Formula & Symmetry & Case & expt. & Functional & Remark & E_form [eV per atom] \\
\hline
MnLi₂Cl₄ & Cmmm, #65 & - & - & WC & - & -1.5 \\
MgCd₃Se₂S₂ & R3m, #160 & superlattice, 2/2 stacking & - & HSE06 & - & -0.9 \\
W₂B & I4/mcm, #140 & - & formation enthalpy -66.9 kJ/mol (tetragonal, 298 K) & r2SCAN+SOC & - & -0.3 \\
Pd₂Pt₂SiGe & P4mm, #99 & superlattice, 1/1 stacking & - & PBEsol & - & -0.6 \\
Cu₂Co₈NbTa & P-4m2, #115 & superlattice, 1/1 stacking & - & OFR2 & doubtful: it includes the strain energy of another functional's geometry & -0.1 \\
Al₂K₂SeS₃ & Cm, #8 & - & - & LDA & doubtful: it includes the strain energy of another functional's geometry & -1.4 \\
PbSnW₆ & F4₁32, #210 & superlattice, 2/2 stacking & - & PET-OMAD-S (machine-learned potential) & - & 0.6 \\
NbSeSH & R3m, #160 & superlattice, 1/1 stacking & - & LDA & - & -1.0 \\
PbLiNaGeBr₆ & R3, #146 & - & - & PBEsol+D3(BJ) & doubtful: it includes the strain energy of another functional's geometry & -1.2 \\
AgCd₂Li₂ & P4/m, #83 & superlattice, 1/1 stacking & - & r2SCAN & - & -0.2 \\
Au₂SrBaP₂ & I-4m2, #119 & superlattice, 1/1 stacking & - & PBEsol & - & -0.9 \\
SnSi₂Ge₂C & Pm, #6 & superlattice, 1/1 stacking & - & PBEsol & - & 0.3 \\
NiFeRh₂Zr₈ & P42₁2, #90 & superlattice, 2/2 stacking & - & PET-OMat-S (machine-learned potential) & - & -0.4 \\
VSi₂ & I4/mmm, #139 & - & VSi2 (P6222): formation enthalpy -125.52 kJ/mol, or -0.43364 eV/atom (298 K) & RPA@r2SCAN & - & -0.3 \\
Pt₂NiCo & Pmmm, #47 & superlattice, 3/3 stacking & - & PET-OMat-S (machine-learned potential) & - & -0.1 \\
NbTaSc₂N₄ & R3m, #160 & superlattice, 1/1 stacking & - & PBEsol & - & -1.7 \\